DFT results

compound & case & functional & remark & log10 of the rate of crossing the barrier in s⁻¹ (from the gas at 1 Torr, per free site, 400 °C) & log10 of the rate of crossing the barrier in s⁻¹ (from the gas at 1 Torr, per free site, 600 °C) & log10 of the rate of crossing the barrier in s⁻¹ (from the gas at 1 Torr, per free site, 800 °C) & log10 of the rate of crossing the barrier in s⁻¹ (from the gas at 1 Torr, per free site, 1000 °C) & log10 of the rate constant of crossing the barrier in s⁻¹ (from the adsorbed state, 400 °C) & log10 of the rate constant of crossing the barrier in s⁻¹ (from the adsorbed state, 600 °C) \\
\hline
clean strained-Si (001) surface (2×1, −1.5% in-plane strain) & reaction Si2H6(g) → SiH3* + SiH3* (dissociative adsorption; the two halves go to facing atoms of two dimer rows) at whichever two nearby dimer atoms give the lowest path (bare Si and bare Si), 2.29 nm² simulation cell & transition-state theory on rev-vdW-DF2//r²SCAN+rVV10 & r2SCAN+rVV10 missed its lab check on barriers; a state with two lone dangling bonds may have a lower, spin-polarized form & 2.0 & 2.0 & 2.1 & 2.1 & 8.6 & 9.4 \\